Sn2InAuNi8 (P3m1), at 8 gigapascals by r2SCAN → unit-cell parameter a 4.120 Å, c lattice constant 10.49 Å, theoretical density 10.97 g/cm³, mean NN distance 2.492 Å, minimum distance from In to its nearest neighbors 2.621 Å, longest In–X distance (X = first-shell neighbor) 3.069 Å
RhV3Hf2 (R-3m), (0001) in-plane biaxial strain of -0.5% by r2SCAN → unit-cell parameter a 5.107 Å, c lattice constant 12.78 Å, theoretical density 10.58 g/cm³, mean NN distance 2.707 Å, minimum distance from Hf to its nearest neighbors 2.996 Å, longest Hf–X distance (X = first-shell neighbor) 3.192 Å
Ta3Hf2Cr3C8 (P2/m), under uniaxial strain of +4.5% in the [001] direction by PBEsol → unit-cell parameter a 5.327 Å, b 3.083 Å, c lattice constant 10.46 Å, theoretical density 11.33 g/cm³, mean NN distance 2.143 Å, minimum distance from Ta to its nearest neighbors 2.193 Å
PtHf2S2Se4 (Cm), under uniaxial strain of -1% in the [001] direction by r2SCAN+D3(BJ) → unit-cell parameter a 13.86 Å, b 3.681 Å, c lattice constant 8.526 Å, theoretical density 7.439 g/cm³, mean NN distance 2.512 Å, minimum distance from Se to its nearest neighbors 2.516 Å